According to DFT-PBE, ordered Mg$_{0.5}$Zn$_{0.5}$Sn$_{0.5}$Ge$_{0.5}$O$_{3}$ [R3] (remark: doubtful: it includes the strain energy of another functional's geometry) has an energy of mixing from MgZnGe2O6 and MgZnSn2O6 in the R3 structure of 6.960 meV/atom.